formula & system & theory & remark & binding energy offset of the gallium 2p3/2 photoemission peak from the substrate's own peak [eV] & Ga 2p3/2 XPS shift due to initial-state effects, measured from the substrate's own peak [eV] & Ga 2p3/2 final-state shift vs. the substrate line [eV] \\
\hline
clean β-Ga₂O₃(010) surface & surface Ga atom (bonded to 3 O, and to O of the adsorbate; 0.1 Å below the adsorbate-free surface's top heavy atom) beside intact adsorbed iPrOH, surface coverage 0.73 nm⁻² & r2SCAN ΔSCF on r2SCAN+rVV10 geometries & its lab check passed, but had no case like this; the surface is metastable, as it has a lower form & -0.17 & -0.22 & 0.05 \\
clean GaN(10-10) slab & surface Ga atom (bonded to 3 N, and to Cl of the adsorbate; 0.1 Å below the adsorbate-free surface's top heavy atom; Ga-N 1.89 to 1.99 Å, Ga-adsorbate Cl 2.25 Å; one of 2 alike) beside intact adsorbed TaCl5, surface coverage 1.01 nm⁻² & r2SCAN ΔSCF on r2SCAN+rVV10 geometries & its lab check passed, but had no case like this; partly dissociated, with a bond stretched by over 18% & 0.94 & 0.89 & 0.05 \\